r2SCAN+rVV10 run on 5-layer stack of MoS2 in AbA BcB CbC BaB AcA stacking, stacking listed bottom to top, anions in uppercase (remark: not checked against measurements) finished: VBM at Γ relative to the vacuum level above = -5.603 eV, wavefunction weight on layer 1 from the bottom at the valence band edge Ev = 2 %, wavefunction weight on layer 2 from the bottom at the valence band edge Ev = 11 %, wavefunction weight on layer 3 from the bottom at the valence band edge Ev = 30 %, wavefunction weight on layer 4 from the bottom at the valence band edge Ev = 42 %, wavefunction weight on layer 5 from the bottom at the valence band edge Ev = 15 %
r2SCAN+rVV10 run on 5-layer stack of WSe2 in AbA CaC BcB AbA BaB stacking, stacking listed bottom to top, anions in uppercase (remark: not checked against measurements) finished: VBM at Γ relative to the vacuum level above = -4.998 eV, wavefunction weight on layer 1 from the bottom at the valence band edge Ev = 16 %, wavefunction weight on layer 2 from the bottom at the valence band edge Ev = 44 %, wavefunction weight on layer 3 from the bottom at the valence band edge Ev = 30 %, wavefunction weight on layer 4 from the bottom at the valence band edge Ev = 9 %, wavefunction weight on layer 5 from the bottom at the valence band edge Ev = 1 %
rev-vdW-DF2 run on 5-layer stack of BN in Ab Ca Ab Ca Ab stacking, stacking listed bottom to top, anions in uppercase (remark: not checked against measurements) finished: valence-band maximum (VBM) vs. vacuum above the slab = -5.945 eV, CBM vs. vacuum (top surface) = -1.607 eV
rev-vdW-DF2 with spin-orbit coupling run on a bilayer of WSSe (Se-W-S from the bottom) on MoSSe (Se-Mo-S from the bottom) in AbA CaC stacking, sites lettered from the bottom, anions in capitals, strained to a common lattice (remark: not checked against measurements) finished: vacuum-aligned VBM at K (upper-side vacuum) = -5.797 eV, wavefunction weight on layer 1 from the bottom at the valence band edge Ev = 0.00 %, wavefunction weight on layer 2 from the bottom at the valence band edge Ev = 100 %, CBM at K vs. vacuum (top surface) = -5.142 eV, layer-projected weight of the conduction band minimum (CBM) on layer 1 from the bottom = 100 %, layer-projected weight of the conduction band minimum (CBM) on layer 2 from the bottom = 0.00 %